* c-BN, S(N)–H(i) pair, charge +1, spin 1/2, about Cs symmetry, nucleus: B with 4 N at 1.53 to 1.59 Å, 2.21 Å from the atom with the most spin, mean of 2 alike: r2SCAN on HSE06 geometries (remark: this charge is never the stable one; in a test radical the isotropic part was over 25% off the all-electron value) isotropic ¹¹B hyperfine coupling a 13.8 MHz, axial ¹¹B hyperfine coupling b (A∥ = a + 2b) 1.01 MHz